DFT results

1. InTe (indium monotelluride), atomically thin sheet, strained +1% along both in-plane axes: PET-OMat-S (machine-learned potential) E_strained − E_unstrained 1.344 meV atom⁻¹, average in-plane stress (tensile positive) 0.500 N/m
2. strontium molybdenum iron oxide (Sr4MoFe3O12) (P4/mmm), +3% strain applied along the [100] axis: PET-OMat-S (machine-learned potential) E_strained − E_unstrained 7.016 meV atom⁻¹, σ_uniaxial (tensile > 0) 5.932 GPa
3. LiSbTe2 (P-3m1), -3% uniaxial strain along [0001]: vdW-DF-cx E_strained − E_unstrained 3.534 meV atom⁻¹, σ_uniaxial (tensile > 0) -1.261 GPa
4. Pb4SnSeTe4 (Imm2), +1.2% uniaxial strain along [001]: GFN1-xTB (tight binding) E_strained − E_unstrained 0.682 meV atom⁻¹, σ_uniaxial (tensile > 0) 0.650 GPa
5. BaFe2P2O8 (P-1), ε = +2.4% along [010], all other strain components zero: SevenNet-l3i5 (machine-learned potential) (remark: doubtful) E_strained − E_unstrained 3.359 meV atom⁻¹, σ_uniaxial (tensile > 0) 3.375 GPa
6. intermetallic Co2Pd (P-3m1), +1.5% strain applied along the [0001] axis: MEAM (force field) E_strained − E_unstrained 2.568 meV atom⁻¹, σ_uniaxial (tensile > 0) 4.423 GPa
7. MoSe2 (molybdenum diselenide), atomically thin sheet, strained +1.5% along both in-plane axes: r2SCAN meta-GGA E_strained − E_unstrained 6.130 meV atom⁻¹, average in-plane stress (tensile positive) 1.998 N/m
8. ZrSn3C4 (P-43m), +0.5% uniaxial strain along [001]: RPBE (remark: doubtful: it includes the strain energy of another functional's geometry) E_strained − E_unstrained -0.719 meV atom⁻¹
9. cubic perovskite CsCdF3 (Pm-3m), +1.2% uniaxial strain along [001]: CHGNet 0.3.0+D3(BJ) (machine-learned potential) E_strained − E_unstrained 0.524 meV atom⁻¹, σ_uniaxial (tensile > 0) 0.759 GPa
10. rock salt sodium bromide (Fm-3m), +1% strain applied along the [001] axis: PBEsol+D3(BJ) E_strained − E_unstrained 0.402 meV atom⁻¹, σ_uniaxial (tensile > 0) 0.525 GPa
11. SnSi3 (P3m1), +1.6% biaxial strain in the (0001) plane, other dimensions held: r2SCAN meta-GGA E_strained − E_unstrained 7.073 meV atom⁻¹, avg. in-plane stress (+ = tension) 2.899 GPa
12. WMo2S6 (Cm), -0.75% uniaxial strain along [010]: optB88-vdW E_strained − E_unstrained 0.679 meV atom⁻¹, σ_uniaxial (tensile > 0) -1.584 GPa
13. Si3C5, atomically thin sheet, strained -0.8% along both in-plane axes: DFT (PBEsol) E_strained − E_unstrained 2.542 meV atom⁻¹, average in-plane stress (tensile positive) -2.428 N/m
14. beta-Ge3N4 (P63/m), +1% biaxial strain in the (0001) plane: DFT (PBEsol) E_strained − E_unstrained 3.113 meV atom⁻¹, avg. in-plane stress (+ = tension) 3.994 GPa
15. Hg3SeTe2 (P3m1), ε = -3.6% along [0001], all other strain components zero: optB88-vdW E_strained − E_unstrained 8.846 meV atom⁻¹, σ_uniaxial (tensile > 0) -2.277 GPa
16. Sn3GeO8 (Immm), -1.5% uniaxial strain along [010]: rigid-ion Morse (force field) E_strained − E_unstrained 2.959 meV atom⁻¹, σ_uniaxial (tensile > 0) -5.666 GPa